When the etch step (*Si)2(*SiCl)Si• + NF3(g) → (*Si)2(*SiCl)SiF + NF2(g) (the dangling bond taking F from NF3) on Si(100)-(2×1), with one Cl on each dimer atom (1.18 nm² cell) is calculated with transition-state theory on HSE06-D3(BJ)//r²SCAN+rVV10 with a ωB97M-V cluster correction (remark: r2SCAN+rVV10 missed its lab check on barriers; semilocal DFT tends to lower or remove radicals' barriers), the log10 of the reaction rate per free site in s⁻¹ from the gas phase at 1 Torr and 25 °C is -1.7, the log10 of the reaction rate per free site in s⁻¹ from the gas phase at 1 Torr and 250 °C is 0.2, the log10 of the reaction rate per free site in s⁻¹ from the gas phase at 1 Torr and 600 °C is 1.5 and the decadic logarithm of the barrier-crossing rate constant in s⁻¹ from the adsorbed state at 25 °C is 6.8.
When the reaction BCl3 → BCl2* + Cl* (dissociative adsorption) on SiO2(0001) (α-quartz, bare, siloxane termination) (simulation cell of area 1.44 nm²) is calculated with transition-state theory on HSE06-D3(BJ)//r²SCAN+rVV10 with a ωB97M-V cluster correction (remark: r2SCAN+rVV10 missed its lab check on barriers; may be largely strain), the log10 of the reaction rate per free site (s⁻¹) from the gas phase at 1 Torr and 100 °C is -40.8, the log10 of the reaction rate per free site (s⁻¹) from the gas phase at 1 Torr and 200 °C is -32.0, the log10 of the reaction rate per free site (s⁻¹) from the gas phase at 1 Torr and 300 °C is -26.2, the log10 of the reaction rate per free site (s⁻¹) from the gas phase at 1 Torr and 400 °C is -22.1, the decadic logarithm of the unimolecular rate constant (s⁻¹) for reaction of the adsorbed complex at 100 °C is -35.0 and the decadic logarithm of the unimolecular rate constant (s⁻¹) for reaction of the adsorbed complex at 200 °C is -25.2.